Calculated properties

Q: What does DFT-HSE06 give for the (100) surface of orthorhombic AcBr₂I (#63) (9.6 Å thick film)?
A: The E_vac − E_VBM is 6.6 eV.

Q: What does DFT-PBEsol give for monoclinic Y₂Ag₂SeSTe₂ (#8)?
A: The E_mix (ref. YAgSeTe and YAgSTe, both R3̄m) is 9.404 meV atom⁻¹.

Task: estimate the DFT (LDA) result for a sheet of YBr3 (R-3) (4 layers).
Answer: E_vac − E_VBM 7.5 eV

Task: estimate the BLYP+D3(BJ) result for the (112̄0) surface of rhombohedral CaZnSbH (#160) (8.6 Å thick film).
Answer: electron affinity (EA) 2.5 eV

Q: What does OFR2 give for tetragonal ordered Ta₀.₅Nb₀.₅C (#129) (remark: doubtful: it includes the strain energy of another functional's geometry)?
A: The ΔHf is -0.7 eV/atom.

Task: estimate the DFT-HSE06 result for P replacing S (next to 1 Mg and 3 Zn) in orthorhombic MgZn₂S₃ (#31) (1 in every 12 substituted).
Answer: calculated largest energy gap near the Fermi level 2.005 eV, calculated electronic gap between occupied and empty levels 0.709 eV, net spin magnetic moment per cell 1 μ_B and largest atomic spin magnetic moment 0.403 μ_B

Q: What does r²SCAN+SOC give for monoclinic MgAg₂SiSSe₃ (#8)?
A: The calculated band gap is 1.3 eV.

Q: What does N12-SX give for As substituting for N (next to 1 Ge and 3 Si) in SnGe2Si3N8 (R-3m) (1 in 16)?
A: The calculated largest energy gap near the Fermi level is 1.113 eV and the calculated electronic gap between occupied and empty levels is 1.113 eV.

Task: estimate the PET-OMat-S (machine-learned potential) result for Co replacing Al in tetragonal Sc₆Al₂CN (#139) (1 in every 6 substituted).
Answer: ΔE_sub 2.2 eV

Task: estimate the r²SCAN+SOC result for tetragonal Ca₂PdIn (#123).
Answer: electronic DOS in a window of about ±0.2 eV centered on the Fermi energy 0.443 states/eV per atom and Fermi-surface average of vF 6.997 10⁵ m/s

Q: What does PBEsol+DMFT give for MnPdP (P4/nmm)?
A: The largest long-lived d-shell local moment in the paramagnetic state is 1.721 μ_B and the largest unscreened (instantaneous) d-shell local moment is 2.473 μ_B.

Q: What does HSEsol give for the (010) surface of orthorhombic CaPdCd (#62) (8.6 Å thick film) (remark: doubtful)?
A: The electronic DOS in a window of about ±0.2 eV centered on the Fermi energy is 0.410 states/eV per atom.

Task: estimate the DFT-HSE06 result for Ge replacing As in hexagonal Rb₂NaAs (#194) (1 in every 8 substituted) (remark: doubtful: it includes the strain energy of another functional's geometry).
Answer: ΔE_sub 2.1 eV

Task: estimate the DFT-r2SCAN result for the neutral Zr vacancy in orthorhombic CuMnZrS₄ (#74) (supercell size: 28 atoms).
Answer: mean radial displacement of the defect's first coordination shell (positive outward) -0.019 Å and largest host-atom relaxation distance 0.196 Å

Q: What does DFT-HSE06 give for the (101̄0) surface of hexagonal CoIn₈ (#189) (20.2 Å thick film)?
A: The vacuum work function is 4.1 eV.

Q: What does DFT-PBEsol give for orthorhombic WRuCu₂Al₆ (#38)?
A: The ΔHf is -0.2 eV/atom.

Q: What does DFT-HSE06 give for WSi4C5 (P3m1)?
A: The electronic DOS in a window of about ±0.4 eV centered on the Fermi energy is 0.136 states/eV per atom.

Task: estimate the r²SCAN+D3(BJ)-ATM result for Al replacing Zn in monoclinic Ca₃Pt₇Zn₂ (#12) (1 in every 6 substituted).
Answer: ΔE_sub -1.0 eV

Q: What does WC give for the (101̄0) surface of trigonal MgPb₂Se₃ (#164) (10.8 Å thick film)?
A: The electron affinity (EA) is 3.7 eV.

Task: estimate the DFT-PBEsol result for monoclinic Zn₈SSe₄Te₃ (#6).
Answer: calculated largest energy gap near the Fermi level 0.508 eV and calculated electronic gap between occupied and empty levels 0.508 eV

Task: estimate the DFT-r2SCAN result for orthorhombic Sr₄Pd₃Au₅Sn₂Ge₆ (#42).
Answer: average bond length from Au to its 4 closest atoms 2.662 Å

Task: estimate the DFT (LDA) result for neutral He in an interstitial position in beta-RbCO₂ (32-atom supercell, referenced to the pure elements) (remark: doubtful: it includes the strain energy of another functional's geometry).
Answer: formation energy E_f 0.2 eV

Task: estimate the DFT-PBEsol result for cubic SrAuBi (#216).
Answer: lattice constant a 7.060 Å, D_calc 9.317 g cm⁻³, mean nearest-neighbor separation 3.057 Å and minimum distance between any two atoms 3.057 Å

Task: estimate the DFT-r2SCAN result for the (110) surface of orthorhombic Al₂NP (#26) (6.0 Å thick film).
Answer: electron affinity (EA) 3.2 eV